Calculated properties

## Os3Sn4O14 (Pnnm)
r2SCAN results
K0: 234 GPa

## Ca2EuB2O6 (C2/c)
r2SCAN results
K0: 93 GPa

## W6Gd2Ba2Si6C3I (P4/mmm)
r2SCAN results
K0: 96 GPa

## KAs (P2_12_12_1)
r2SCAN results
K0: 18 GPa

## VIrSi (F-43m)
r2SCAN results
K0: 219 GPa

## Co2MnTiSb2 (I-42d)
r2SCAN results
K0: 128 GPa

## PbZn3Ni4 (P4/nmm)
r2SCAN results
K0: 77 GPa

## Cu4BaSe3 (Cmcm)
r2SCAN results
K0: 60 GPa

## Ga5ZnHf (P4/mmm)
r2SCAN results
K0: 83 GPa

## ScZr11N16 (Cm)
r2SCAN results
K0: 187 GPa

## HgMg3Se3S (R3m)
r²SCAN+rVV10 results
K0: 53 GPa

## V3P (P4_2/n)
r2SCAN results
K0: 214 GPa

## GeSi19C20 (Pm)
r²SCAN+rVV10 results
K0: 228 GPa

## Ir6Co2Mn (Cmcm)
r2SCAN results
K0: 281 GPa

## InPt2Cs2 (Immm)
r²SCAN+rVV10 results
K0: 41 GPa

## InPt7Nd12 (I4/mcm)
r2SCAN results
K0: 72 GPa

## Y3Ge2Sb (Pmmn)
r2SCAN results
K0: 73 GPa

## IrPtAlSi3 (R3m)
r2SCAN results
K0: 177 GPa

## Nb5Ge2P (I4/mcm)
r2SCAN results
K0: 195 GPa

## WAl2O6 (P4_2/mnm)
r²SCAN+U results
K0: 242 GPa

## Al3LiNaSbTe4 (P1)
r²SCAN+rVV10 results
K0: 35 GPa

## Tb4Ba3O9 (R32)
r2SCAN results
K0: 112 GPa

## Hf8B4O3 (R-3m)
r2SCAN results
K0: 176 GPa

## CuLaSrO4 (I4mm)
r2SCAN results
K0: 147 GPa